{"formula": "OH-terminated α-cristobalite SiO2(101) bearing 4.9 single Si–OH groups per square nanometer", "case": "Sb atom (in C6H18SbSi2Zn; bonded to Zn and 2 Si) of the adsorbed product of the step O-ZnCl* + Sb(SiMe3)3 → O-Zn(Sb(SiMe3)2)* + SiMe3Cl (earlier: ZnCl2 binds at O-H and loses Cl as HCl), adsorbate coverage of 0.61 per nm²", "xc": "PBEsol ΔSCF on r2SCAN+rVV10 geometries", "remark": "not checked against measurements; the product may have lower forms", "core-level Sb 3d5/2 binding-energy shift (relative to Sb bonded to 3 Si in gaseous Sb(SiMe3)3) [eV]": 0.27}